First-principles data

AgAsO$_2$ in C2 by HSE06@PBE => calculated energy gap 3.56 eV